DFT results

When the reaction CH3* + H* → CH4(g) (recombinative desorption) at neighbouring atoms of two dimers in one row (Ge-CH3 and Ge-H) on clean Ge(001)-(2×1) apart from the reaction site (2.56 nm² slab cell) is calculated with HSE06-D3(BJ)//r²SCAN+rVV10 (remark: r2SCAN+rVV10 missed its lab check on barriers), the forward reaction barrier, E_a,fwd is 2.76 eV and the energy barrier of the reverse surface reaction, from adsorbed products is 2.15 eV.
We ran rev-vdW-DF2//r²SCAN+rVV10 on the ligand transfer F* + SiHCl(CH3)2 → H* + SiFCl(CH3)2, which hands H to a top Si atom (originally bonded to 3 O and 1 F) on amorphous SiO2 with 4.1 F/nm² (lateral cell area of 1.45 nm²) (remark: r2SCAN+rVV10 missed its lab check on barriers; one patch of a glass that a learned potential made; the surface is metastable, as it has a lower form) and found that its forward activation barrier starting from the adsorbed reactant is 1.75 eV, its energy of the TS referenced to the separated reactants is 1.35 eV, its transition-state energy relative to the adsorbed products is 1.69 eV and its max_(i<j) (E_j − E_i) along the reaction path, including desorption is 1.75 eV.
When the reaction Si-N + HBr → Si-Br + H-N of one molecule with one Si-N bond in amorphous Hf2Si2O5N2 (at one 1.75 Å bond picked for a low transition state and as typical, with the attacked Si bonded to 2 O and 2 N, and the leaving N to 3 Si at angles of 110° and 120° to the bond) is calculated with rev-vdW-DF2 on r²SCAN+rVV10 geometries (remark: barely checked against measurements; a learned potential made the glass; other bonds change too; probably about 0.2 eV too low, to judge by coupled cluster on molecules; the search is unsure in glasses with a metal; includes the molecule's move from another atom, where it may react more easily; the attacked bond doesn't fully break; a higher saddle may lie on the way), the ΔE‡ relative to the molecule's lowest minimum beside the bond is 0.38 eV.
We ran RPBE//r²SCAN+rVV10 on the reaction O-H* + O-SnMe(NMe2)2* → (O)2SnMe(NMe2)* + HNMe2 (later ligand exchange; following O-H* + SnMe(NMe2)3 → O-SnMe(NMe2)2* + HNMe2; the grafted Sn is bonded to one O and one OH of the surface) on hydroxylated rutile SnO2(110), with 4.7 terminal OH and 4.7 bridging OH per nm² (1.29 nm² cell) (remark: r2SCAN+rVV10 missed its lab check on barriers; sensitive to the slab's thickness) and found that its forward reaction barrier, E_a,fwd is 0.32 eV.
We ran rev-vdW-DF2//r²SCAN+rVV10 on the etch step CH3Cl(g) → CH3 (on 1 Ti) + Cl (on 1 Ti) (CH3Cl breaking its C-Cl bond) on clean TiN(100) (lateral cell area of 1.16 nm²) (remark: not checked against measurements; its electronic state is in doubt) and found that its forward activation barrier starting from the adsorbed reactant is 0.43 eV, its energy of the TS referenced to the separated reactants is -0.02 eV, its energy barrier for the back reaction is 1.74 eV and its overall activation barrier (maximum energy increase from any state to a subsequent one) is 0.43 eV.
We ran HSE06-D3(BJ)//r²SCAN+rVV10 with a ωB97M-V cluster correction on the etch step (*C)3Si• + HF(g) → (*C)3SiF + H(g) (the dangling bond taking F from HF) on 4H-SiC(0001) surface with each topmost Si atom terminated by one H atom (periodic slab with a lateral area of 0.98 nm²) (remark: r2SCAN+rVV10 missed its lab check on barriers; a lower path may exist; on the hexagonally stacked one of this polytype's two terraces; semilocal DFT tends to lower or remove radicals' barriers) and found that its E(TS) − E(adsorbed reactants) is 0.92 eV and its ΔE‡ measured from the separated reactants is 0.80 eV.
We ran r²SCAN+rVV10 on the etch step (*Si)2(*SiCl)SnCl → the surface without it + SnCl2(g) (SnCl2 leaving, with its neighbour's Cl; Sn in place of the reacting Si atom) on Si(100)-(2×1):Cl with one Cl per dimer atom (periodic slab with a lateral area of 1.18 nm²) (remark: this method missed its lab check on barriers; a structure isn't fully relaxed; for the first to leave a perfect terrace; the saddle may be that of another motion) and found that its kinetic barrier is 3.99 eV and its reverse energy barrier ΔE‡ relative to an intermediate is 0.37 eV.
We ran rev-vdW-DF2//r²SCAN+rVV10 on the reaction O-H* + YCp3 → O-Y(C5H5)2* + CpH (first ligand exchange) on hydroxylated α-Al2O3(0001), with 15.3 bridging OH per nm² (1.37 nm² cell) (remark: r2SCAN+rVV10 missed its lab check on barriers) and found that its E(TS) − E(adsorbed reactants) is 0.98 eV, its E(TS) − E(separated reactants) is 0.14 eV, its reverse energy barrier from the product state before desorption is 1.15 eV and its effective activation barrier E_eff (maximum height of any state above any preceding state, desorption included) is 0.98 eV.
When the reaction NH3(g) + CH3* → NH2* + CH4(g) (exchange with a surface group; the molecule's H atom bonds to the surface group's C atom, and the rest of the molecule stays on the surface) at a surface Ga atom on (0001)-oriented GaN with −3.0% in-plane lattice strain and an otherwise H-covered surface (3/4 ML H, with an H-terminated Ga neighbour, 0.99 nm² supercell) is calculated with RPBE//r²SCAN+rVV10 (remark: not checked against measurements), the surface reaction barrier from the adsorbed reactant, E_act is 1.48 eV, the apparent barrier referenced to separated reactants is 0.37 eV and the energy barrier of the reverse surface reaction, from adsorbed products is 0.36 eV.
We ran RPBE//r²SCAN+rVV10 on the reaction O-H* + SiMe3(OEt) → O-SiMe3* + EtOH (first ligand exchange) on monoclinic HfO2(-111) ALD starting surface with 2.3 terminal hydroxyls and 2.3 bridging hydroxyls (OH) per nm² (1.31 nm² slab cell) (remark: r2SCAN+rVV10 missed its lab check on barriers; a higher saddle may lie on the way; other bonds change too) and found that its forward barrier, highest climb from a minimum to a saddle point is 0.90 eV.
When the etch step CH3Cl(g) → CH3 (on 1 P) + Cl (on 1 Ga) (CH3Cl breaking its C-Cl bond) on clean GaP(110) (lateral cell area of 1.25 nm²) is calculated with HSE06-D3(BJ)//r²SCAN+rVV10 (remark: not checked against measurements), the forward activation barrier starting from the adsorbed reactant is 0.78 eV, the energy of the TS referenced to the separated reactants is 0.15 eV, the energy barrier for the back reaction is 2.05 eV and the overall activation barrier (maximum energy increase from any state to a subsequent one) is 0.78 eV.
When the etch step *Ga + *OH + HCl(g) → *Ga-Cl + H2O(g) (HCl turning OH into H2O) on OH-on-Ga, H-on-As terminated GaAs(110) at one adsorbate per top atom (lateral cell area of 1.35 nm²) is calculated with HSE06-D3(BJ)//r²SCAN+rVV10 (remark: not checked against measurements; a higher saddle may lie on the way; the saddle covers only a later part of the step; the surface is metastable, as it has a lower form), the barrier height measured from the initial state of the reaction path is 0.10 eV, the energy of the TS referenced to the separated reactants is -0.82 eV and the max_(i<j) (E_j − E_i) along the reaction path, including desorption is 0.51 eV.